Calculated properties

With HSE06 hybrid DFT, we obtain for PuCuSbH (P3m1) a calculated least direct gap of 0.96 eV.
With HSE06 hybrid DFT, we obtain for C₂₀H₂₀N₁₀NiO₂S₄ (P1̄) a calculated least direct gap of 3.05 eV and a calculated band gap with spin-orbit coupling of 2.98 eV.